ZnSc₃O (Pm-3m) by r²SCAN, harmonic → lowest zone-centre optical mode frequency calculated with r2SCAN (negative if imaginary) 144 1/cm, maximum Γ-point phonon frequency ω_max (r²SCAN, no non-analytic term correction) 506 1/cm, lowest cell-doubling phonon frequency (r2SCAN, negative if imaginary) 32 1/cm, r2SCAN imaginary soft-mode frequency (most negative value, 0 if none) 0 1/cm, r²SCAN maximum phonon frequency ω_max 506 1/cm, r²SCAN mean phonon frequency 242 1/cm